Calculated properties

m-hafnium oxide, substitutional copper impurity at the hafnium site (Cu_Hf), charge +1, spin 1, about C1 symmetry
functional: DFT-HSE06
remark: a lower, rearranged state exists; the ground state is unsure
spin population summed over all Cu atoms: 0.00 electrons
spin population summed over all Hf atoms: -0.05 electrons
spin population summed over all O atoms: 2.05 electrons